| Crystal | System | Method | Computed minimum direct band gap [eV] | lab value |
|---|---|---|---|---|
| type-VIII clathrate silicon | pressure: 0.5 GPa | SCC-DFTB (tight binding) | 2.771 | Si (Fd-3m) at ambient pressure: smallest direct gap = 3.4 eV (298 K, at Γ) |